Simulation summary

Q: What does HSE06 give for Y2BiGaS6 (P21/m)?
A: The calculated energy gap is 2.78 eV.

Q: What does r2SCAN+rVV10 give for NaSc3Cl8 (R-3m, no. 166)?
A: The sodium electric field gradient (Vzz) is 0.07 ×10²¹ V/m², the (Vxx − Vyy)/Vzz at the Na site is 0.00, the Na quadrupolar coupling constant CQ (absolute value) is 0.174 MHz, the highest ν_NQR(Na) is 0.087 MHz, the scandium electric field gradient (Vzz) is -0.38 ×10²¹ V/m² and the (Vxx − Vyy)/Vzz at the Sc site is 0.33.

Q: What does r2SCAN give for BaAl2Si2 (I4/mmm, no. 139)?
A: The shortest Al–Si distance is 2.62 Å and the shortest Ba–Si distance is 3.46 Å.

Q: What does r2SCAN give for Sc4Sn3 (I-43d)?
A: The scandium electric field gradient (Vzz) is 0.07 ×10²¹ V/m², the (Vxx − Vyy)/Vzz at the Sc site is 0.00, the Sc quadrupolar coupling constant CQ (absolute value) is 0.389 MHz, the highest ν_NQR(Sc) is 0.083 MHz, the tin electric field gradient (Vzz) is 5.62 ×10²¹ V/m² and the (Vxx − Vyy)/Vzz at the Sn site is 0.00.

Q: What does r2SCAN give for Ca2NiPtSn4 (Amm2, no. 38)?
A: The nickel electric field gradient (Vzz) is 2.00 ×10²¹ V/m², the (Vxx − Vyy)/Vzz at the Ni site is 0.35, the Ni quadrupolar coupling constant CQ (absolute value) is 7.85 MHz and the highest ν_NQR(Ni) is 4.01 MHz.

Task: estimate the r2SCAN result for VRuIr (Cmcm, no. 63).
Answer: ε1 at 633 nm 8.0 and imaginary permittivity ε″ at 633 nm 42

Q: What does r2SCAN+rVV10 shifted to the HSE06 gap give for Cm2GeBr2 (P-3m1, no. 164)?
A: The index of refraction at 589 nm for light polarized perpendicular to the c-axis is 1.98 and the RI at 589 nm (along c) is 3.25.

Q: What does r2SCAN give for Sr2Pt4InAs3 (P-4m2)?
A: The D(EF) is 0.53 per eV per atom.